{"formula": "hydrogenated amorphous SiCN with 39 atomic percent hydrogen (simulated as Si36N22C28H54)", "case": "reaction Si-N + H2 → Si-H + H-N of one molecule with one Si-N bond, at one 1.75 Å bond picked for a low transition state, with the attacked Si bonded to 2 N and 2 C, and the leaving N to 1 H and 2 Si at angles of 108° and 115° to the bond", "xc": "r²SCAN on r²SCAN+rVV10 geometries", "remark": "not checked against measurements; the glass is a bond-switching model", "E(pre-reaction complex) − E(empty glass) − E(free molecule) [eV]": -0.02}
{"formula": "OSG (SiCOH) with two methyl groups per three Si atoms (modeled as Si27C18O45H54)", "case": "reaction Si-O + CH3OH → Si-OCH3 + H-O of one molecule with one Si-O bond, at one 1.62 Å bond picked as typical, with the attacked Si bonded to 4 O, and the leaving O to 2 Si at an angle of 145° to the bond", "xc": "rev-vdW-DF2 on r²SCAN+rVV10 geometries", "remark": "not checked against measurements; the glass is a bond-switching model", "E(pre-reaction complex) − E(empty glass) − E(free molecule) [eV]": -0.48}
{"formula": "SiO2 (amorphous, densified)", "case": "reaction Si-O + HF → Si-F + H-O of one molecule with one Si-O bond, at one 1.63 Å bond picked as typical, with the attacked Si bonded to 4 O, and the leaving O to 2 Si at an angle of 148° to the bond", "xc": "r²SCAN+rVV10", "remark": "not checked against measurements; the glass is a bond-switching model", "E(pre-reaction complex) − E(empty glass) − E(free molecule) [eV]": 0.63}
{"formula": "a-SiC:H with 42 at.% H (modeled as Si40C44H60)", "case": "reaction Si-Si + HF → Si-F + H-Si of one molecule with one Si-Si bond, at one 2.47 Å bond picked for a low transition state, with the attacked Si bonded to 3 C and 1 Si, and the leaving Si to 3 C and 1 Si at angles of 101°, 110° and 119° to the bond", "xc": "r²SCAN+rVV10", "remark": "not checked against measurements; the glass is a bond-switching model", "E(pre-reaction complex) − E(empty glass) − E(free molecule) [eV]": 0.18}